DFT results

## AsBaCuOSr [Pm]
AM05 results
remark: doubtful: it includes the strain energy of another functional's geometry
formation energy: -1.38 eV/atom

## Se5TeY4 [C2/m]
HSE06 results
theoretical widest gap near the Fermi level: 0.943 eV
theoretical gap between filled and empty levels: 0.943 eV

## AgCRuSc2 [P4/mmm], gold at the ruthenium position, substituted fraction x = 1/6
r2SCAN+rVV10 results
density of states within about 0.4 eV of the Fermi level: 0.434 states/eV per atom

## enargite-type Cu3PSe4, cadmium at the copper position (site 1 of 2), substituted fraction x = 1/12
r2SCAN results
substitution energy: 0.14 eV

## PdGaO2 [R-3m]
vdW-DF3-opt2 results
theoretical band gap: 0.00 eV

## Co2WSi2 [I4/mmm], (100) surface, 5.3 Å film
HSE06 results
work function: 4.93 eV

## Cl2IK [P63/mmc], barium at the potassium position, substituted fraction x = 1/8
r2SCAN results
substitution energy: -1.35 eV

## S2Se2SnTi [Imm2]
r2SCAN results
density of states within about 0.4 eV of the Fermi level: 0.192 states/eV per atom

## Ti3AuAl2 [Cmmm], (010) surface, 11.7 Å film
PBEsol results
work function: 4.16 eV

## Hf4GeC2S [P-6m2], neutral C interstitial, 32-atom cell, from the pure elements
PBEsol results
formation energy: 1.17 eV

## GaSc3Zn2 [P-3m1], (11-20)-oriented surface, d_slab = 7.0 Å
BEEF-vdW results
density of states within about 0.2 eV of the Fermi level: 0.937 states/eV per atom

## AlCoIn2Ir2Ti3 [Amm2]
MS-PBEl results
density of states within about 0.4 eV of the Fermi level: 0.480 states/eV per atom
spin polarisation near the Fermi level: 7.37 %
largest spin moment on one atom: 0.611 μB

## ScSn3 [P63/mmc]
MVS results
theoretical band gap: 0.00 eV

## K2NiO2, (110) film, about 11 Å thick, with Co for the outermost Ni
rev-vdW-DF2+U results
largest spin moment on one atom: 2.465 μB

## HfO9Sr3V2 [P-3m1], bismuth at the vanadium position, substituted fraction x = 1/4
r2SCAN results
lattice constant a: 5.627 Å
lattice constant c: 7.295 Å
mean distance from the doped site to its 6 nearest neighbours: 2.338 Å
change in volume per atom: 9.927 %

## TiTa2Mo6 [P-31m], (11-20) surface, 7.7 Å film
r2SCAN results
density of states within about 0.2 eV of the Fermi level: 0.865 states/eV per atom